With PBE0-D3(BJ) on r2SCAN+rVV10 geometries, we obtain for the reaction Si-O + H2O → Si-OH + H-O of one molecule with one Si-O bond in amorphous-phase SiO2 (site selected for a low-lying product state, Si–O distance 1.65 Å, first shell of 4 O for the attacked Si and 2 Si for the leaving O, Si–O–Si = 157°) (remark: a learned potential made the glass) a calculated zone-centre energy gap of the cell prior to the molecule's arrival of 8.25 eV, a calculated Eg(Γ) of the cell in the reactant complex of 7.95 eV, a calculated electronic gap of the cell at k = 0 in the transition state (TS) of 7.90 eV and a calculated band gap Eg of the simulation cell (Γ point, product) of 8.13 eV.